Computed values

Crystal & Symmetry & Case & Method & Remark & Result \\
\hline
hafnium nickel phosphide HfNi$_{4}$P$_{2}$ & No. 136 & (001) surface, 5.3 Å film & r2SCAN & - & surface energy 2.16 J/m² \\
Ga$_{4}$Al$_{4}$NP$_{7}$ & No. 1 & Pb incorporated on the Ga sublattice (PbGa) (site 3 of 4), 1 in 8 & TM & doubtful: the moment doesn't fit the electron count, so bands are partly filled on this k-mesh & theoretical largest eigenvalue gap in the neighborhood of the Fermi level 0.518 eV; theoretical HOMO-LUMO energy gap ΔE$_{HL}$ 0.000 eV \\
IrCuB & Fdd2 & (010) surface, 9.9 Å film & PBEsol & - & surface energy 2.13 J/m² \\
Hf$_{2}$CSb & No. 166 & (11-20) surface, 6.8 Å film & PET-MAD-S 1.6 (machine-learned potential) & - & surface energy 2.01 J/m² \\